DFT results

At the PBE level, Zr$_2$Ta$_3$C$_2$N$_3$ [#107] shows a density of 11.39 g/cm³, a ⟨d$_{NN}$⟩ of 2.220 angstrom, a lattice constant a of 3.185 angstrom, a lattice constant c of 22.75 angstrom and an average distance from the Ta site to its 6 nearest neighbors of 2.250 angstrom.
At the PBEsol level, VCr5Co4 [P4/mmm] shows a density of 8.096 g/cm³, a ⟨d$_{NN}$⟩ of 2.439 angstrom, a lattice constant a of 2.835 angstrom, a lattice constant c of 13.96 angstrom and an average Cr-site bond length (first coordination sphere) of 2.531 angstrom.